Computed values

S on O's site next to interstitial O in alpha-quartz SiO2 (P3221) (charge 0, atom: O with 1 Si at 1.63 Å and 1 S at 1.69 Å, 1.7 Å from the defect) was studied in r2SCAN, where its Bader charge of O (ground state) equals -1.34 e and its change in the Bader charge of O (from the perfect crystal) equals 0.28 e.